Q: What does PBEsol+U give for CdZn4Se2Te3 (space group R3m)?
A: The conduction-band effective mass is 0.09 m0.